Calculated properties

crystal  space group  functional  result
Li<sub>2</sub>NbO<sub>3</sub>  C2/m  r2SCAN  elastic tensor component C<sub>44</sub> 49.0 GPa; elastic tensor component C<sub>55</sub> 47.5 GPa; elastic tensor component C<sub>66</sub> 103 GPa; elastic tensor component C<sub>15</sub> 33.5 GPa; elastic tensor component C<sub>25</sub> -13.3 GPa; elastic tensor component C<sub>35</sub> 4.8 GPa
BaCa<sub>2</sub>Pt  Cmcm  r2SCAN  elastic tensor component C<sub>44</sub> 10.2 GPa; elastic tensor component C<sub>55</sub> 17.0 GPa; elastic tensor component C<sub>66</sub> 13.9 GPa
CrFe<sub>2</sub>SnC  C2/m  r2SCAN  elastic tensor component C<sub>11</sub> 230 GPa; elastic tensor component C<sub>12</sub> 107 GPa; elastic tensor component C<sub>13</sub> 39.3 GPa; elastic tensor component C<sub>22</sub> 302 GPa; elastic tensor component C<sub>23</sub> 54.1 GPa; elastic tensor component C<sub>33</sub> 239 GPa
Tl<sub>2</sub>Mg(SO<sub>4</sub>)<sub>2</sub>·6H<sub>2</sub>O  P2<sub>1</sub>/c  r2SCAN  elastic tensor component C<sub>46</sub> 0.3 GPa
β-NaFeO2-type MgSnN<sub>2</sub>  -  r2SCAN  elastic tensor component C<sub>44</sub> 65.4 GPa; elastic tensor component C<sub>55</sub> 60.8 GPa; elastic tensor component C<sub>66</sub> 69.0 GPa
Ca<sub>3</sub>Ni<sub>4</sub>Sn<sub>2</sub>  C2/m  r2SCAN  elastic tensor component C<sub>44</sub> 47.9 GPa; elastic tensor component C<sub>55</sub> 22.3 GPa; elastic tensor component C<sub>66</sub> 25.4 GPa; elastic tensor component C<sub>15</sub> -5.7 GPa; elastic tensor component C<sub>25</sub> 10.1 GPa; elastic tensor component C<sub>35</sub> 13.9 GPa
BaLu<sub>2</sub>S<sub>4</sub>  Pnma  r2SCAN  elastic tensor component C<sub>11</sub> 113 GPa; elastic tensor component C<sub>12</sub> 35.4 GPa; elastic tensor component C<sub>13</sub> 43.4 GPa; elastic tensor component C<sub>22</sub> 128 GPa; elastic tensor component C<sub>23</sub> 48.4 GPa; elastic tensor component C<sub>33</sub> 122 GPa
C<sub>14</sub>H<sub>10</sub>Br<sub>2</sub>Cu<sub>2</sub>N<sub>4</sub>  C2/c  r2SCAN+rVV10  elastic tensor component C<sub>44</sub> 7.4 GPa; elastic tensor component C<sub>55</sub> 7.6 GPa; elastic tensor component C<sub>66</sub> 4.1 GPa; elastic tensor component C<sub>15</sub> -4.2 GPa; elastic tensor component C<sub>25</sub> -2.2 GPa; elastic tensor component C<sub>35</sub> -11.2 GPa